Simulation summary

Formula & Case & Method & Remark & Result \\
\hline
Ge (germanium) & S diffusing interstitially, path: the lowest for long-range travel, charge 0 & DD-r2SCAN & the same calculation in r2SCAN missed its lab check & pressure derivative of the migration barrier, dE_m/dP 3.8 Å³; minimum ∂E$_m$/∂ε$_{biax}$ over orientations, (001) plane, tensile strain positive -66 meV/%; maximum ∂E$_m$/∂ε$_{biax}$ over orientations, (001) plane, tensile strain positive 49 meV/%; min. dE_m/dε over orientations (uniaxial stress ∥ [110], tensile ε > 0) -64 meV/%; maximum strain derivative of the migration barrier over orientations, uniaxial stress along [110] (tensile strain positive) 50 meV/% \\
elementary step cyclo[C(CCH)CHCH(O)CHCHCH]* + O* -> cyclo[C(CC)CHCH(O)CHCHCH]* + OH* on the Mo(111) surface & - & RPBE//rev-vdW-DF2 & not checked against measurements & reaction energy with each species adsorbed separately -0.20 eV \\